Ba4IrRh3Sb4F4 in I-42m by DFT-LDA (remark: doubtful: it includes the strain energy of another functional's geometry) → ΔE_mix vs. P4/nmm BaRhSbF and P4/nmm BaIrSbF -1.178 meV per atom